Computed values

[HSE06] A15 Nb3Pt, substitutional zinc on the niobium site, 1 of 24 replaced: substitution energy = 0.2 eV
[HISS] MgCdZn2Se4 (Cm, No. 8), (010) facet, thickness t = 8.2 Å: electron affinity = 3.5 eV
[LDA] Ti3In2, slab model of the (10-11) surface, around 8 Å thick, {411} surface in the parent cubic setting, substitutional Tl on the outermost In sites: density of states within about 0.2 eV of the Fermi level = 1.427 states/eV per atom, spin polarisation near the Fermi level = -11.62 %, largest spin moment on one atom = 0.829 μB
[LDA] Ge8SSe7 (Cm, No. 8), substitutional arsenic on the selenium site (site 1 of 5), 1 of 14 replaced (remark: doubtful: it includes the strain energy of another functional's geometry): substitution energy = 1.1 eV
[HSE06] MoGa2SbO8 (Cmmm, No. 65) (remark: not the ground state): net moment = 0.1 μB per atom
[PET-OMat-S (machine-learned potential)] Rh5Pt2 (I4/mmm, No. 139), neutral rhodium vacancy (site 3 of 3), 35-atom host supercell, Rh-rich regime: defect formation energy = 1.8 eV
[r2SCAN] AgZn2AlS4 (I-42m, No. 121): mean electron mass = 0.22 electron masses
[MACE-MPA-0 (machine-learned potential)] Sc4Si2N (I4/mmm): volume = 18 Å³ per atom